First-principles data

r2SCAN predicts that MnMoWV (P4/nmm, no. 129) has a density of 11.58 g/cm³ and a mean distance to the nearest neighbour of 2.603 Å.

r2SCAN predicts that Zn₄Ca₂SrBaSi₄ (C2/m, no. 12) has a density of 4.054 g/cm³, a mean distance to the nearest neighbour of 2.726 Å, a lattice constant a of 19.19 Å, a lattice constant b of 4.258 Å, a lattice constant c of 7.370 Å and a β of the conventional cell of 112.5 °.

r2SCAN predicts that GaAl₂N₂As (I4mm, no. 107) has a density of 5.011 g/cm³, a mean distance to the nearest neighbour of 2.041 Å, a lattice constant a of 3.084 Å, a lattice constant c of 15.79 Å and a mean distance from the N site to its 6 nearest neighbours of 2.220 Å.

PBEsol predicts that Mn₂CrMgB₄ (Pmmm, no. 47) has a density of 5.359 g/cm³, a mean distance to the nearest neighbour of 1.966 Å, a lattice constant a of 2.849 Å, a lattice constant b of 2.888 Å, a lattice constant c of 8.638 Å and a mean distance from the Mn site to its 6 nearest neighbours of 2.072 Å.

r2SCAN predicts that CoNiK₂H₆ (P3̄m1, no. 164) has a density of 2.709 g/cm³, a mean distance to the nearest neighbour of 1.858 Å, a lattice constant a of 5.553 Å, a lattice constant c of 4.634 Å and a mean distance from the Ni site to its 6 nearest neighbours of 1.755 Å.

r2SCAN predicts that Ga₃Ag₃Y₃SrBa₂ (Imm2, no. 44) has a density of 5.869 g/cm³, a mean distance to the nearest neighbour of 3.216 Å, a lattice constant a of 5.393 Å, a lattice constant b of 16.16 Å, a lattice constant c of 7.542 Å and a mean distance from the Ga site to its 14 nearest neighbours of 3.509 Å.

r2SCAN predicts that Pb2MgNSb (P4/mmm) has a density of 8.259 g/cm³, a mean distance to the nearest neighbour of 2.549 Å, a lattice constant a of 5.337 Å, a lattice constant c of 4.056 Å and a mean distance from the Mg site to its 2 nearest neighbours of 2.028 Å.

r2SCAN predicts that SiCP₂ (P2/m, no. 10) has a density of 3.062 g/cm³ and a mean distance to the nearest neighbour of 1.907 Å.

Measurements on PbO (phase not stated) find a density of 9.514 g/cm³ (288 K). r2SCAN predicts that lead monoxide (Amm2, no. 38) has a density of 7.336 g/cm³, a mean distance to the nearest neighbour of 2.269 Å, a lattice constant a of 3.625 Å, a lattice constant b of 10.04 Å and a mean distance from the O site to its first shell of neighbours of 2.461 Å.

r2SCAN predicts that MoPtAu (Cmmm) has a density of 16.95 g/cm³, a mean distance to the nearest neighbour of 2.762 Å, a lattice constant a of 3.962 Å, a lattice constant b of 12.22 Å, a lattice constant c of 3.949 Å and a mean distance from the Au site to its 12 nearest neighbours of 2.847 Å.

r2SCAN predicts that Na2Bi2O2SSe (Cm) has a density of 6.463 g/cm³, a mean distance to the nearest neighbour of 2.493 Å, a lattice constant a of 17.28 Å, a lattice constant b of 5.754 Å, a lattice constant c of 9.421 Å and a β of the conventional cell of 92.70 °.

Experiment gives F2 (solid) a density of 1.9 g/cm³. r2SCAN+D3(BJ) gives elemental fluorine (Cmce, no. 64) a density of 2.457 g/cm³, a mean distance to the nearest neighbour of 1.416 Å, a lattice constant a of 4.912 Å, a lattice constant b of 3.244 Å, a lattice constant c of 6.446 Å and a mean distance from the F site to its first shell of neighbours of 1.416 Å.

r2SCAN gives TaNb2W4Ru (R-3m) a density of 15.30 g/cm³, a mean distance to the nearest neighbour of 2.686 Å, a lattice constant a of 4.535 Å, a lattice constant c of 22.00 Å and a mean distance from the Ru site to its 8 nearest neighbours of 2.747 Å.

PBEsol predicts that Ga₂CuIr₄Mn (P4/mmm, no. 123) (remark: not the ground state) has a density of 15.97 g/cm³, a mean distance to the nearest neighbour of 2.586 Å, a lattice constant a of 4.218 Å, a lattice constant c of 6.000 Å and a mean distance from the Ir site to its 8 nearest neighbours of 2.588 Å.

r2SCAN predicts that BiCu₂LaO₂Te₂ (Cm, no. 8) has a density of 7.893 g/cm³, a mean distance to the nearest neighbour of 2.486 Å, a lattice constant a of 17.41 Å, a lattice constant b of 5.811 Å, a lattice constant c of 9.508 Å and a β of the conventional cell of 90.55 °.

HSE06 predicts that InCs₃F₆ (Fm3̄m, no. 225) has a density of 4.428 g/cm³, a mean distance to the nearest neighbour of 2.438 Å, a lattice constant a of 9.800 Å and a mean distance from the In site to its 6 nearest neighbours of 2.085 Å.

PBEsol predicts that In₅Mn₄Fe (P4/mmm, no. 123) has a density of 8.717 g/cm³, a mean distance to the nearest neighbour of 2.805 Å, a lattice constant a of 2.905 Å, a lattice constant c of 19.18 Å and a mean distance from the Mn site to its 8 nearest neighbours of 2.819 Å.

In experiments on AlP (zincblende, F-43m), the density is 2.38 g/cm³. r2SCAN predicts that rock salt aluminium phosphide (Fm3̄m, no. 225) has a density of 3.004 g/cm³, a mean distance to the nearest neighbour of 2.521 Å, a lattice constant a of 5.042 Å and a mean distance from the Al site to its 6 nearest neighbours of 2.521 Å.

r2SCAN+rVV10 gives PbWS2Se2 (P-3m1) a density of 7.535 g/cm³, a mean distance to the nearest neighbour of 2.610 Å, a lattice constant a of 3.596 Å, a lattice constant c of 12.06 Å and a mean distance from the Pb site to its 6 nearest neighbours of 2.636 Å.

r2SCAN gives Al₇AsSb₆ (I4̄m2, no. 119) a density of 4.144 g/cm³, a mean distance to the nearest neighbour of 2.636 Å, a lattice constant a of 4.322 Å, a lattice constant c of 42.67 Å and a mean distance from the Al site to its 4 nearest neighbours of 2.645 Å.

PBEsol predicts that W₅Mn (Cmmm, no. 65) (spins alternating (110) planes) has a density of 18.05 g/cm³ and a mean distance to the nearest neighbour of 2.655 Å.

HSE06 predicts that Al₃In₄Sb₇ (R3m, no. 160) (R3m order with 43% unlike pairs) has a density of 5.081 g/cm³, a mean distance to the nearest neighbour of 2.726 Å, a lattice constant a of 4.513 Å and a lattice constant c of 77.40 Å.

r2SCAN+rVV10 predicts that W₂PtTe₃Se₃ (R3, no. 146) has a density of 8.971 g/cm³, a mean distance to the nearest neighbour of 2.582 Å, a lattice constant a of 6.407 Å, a lattice constant c of 18.47 Å and a mean distance from the W site to its 6 nearest neighbours of 2.652 Å.

PBEsol gives HfZrCo2Au2Zn2 (P-4m2) a density of 12.29 g/cm³, a mean distance to the nearest neighbour of 2.713 Å, a lattice constant a of 4.516 Å, a lattice constant c of 6.045 Å and a mean distance from the Au site to its 8 nearest neighbours of 2.717 Å.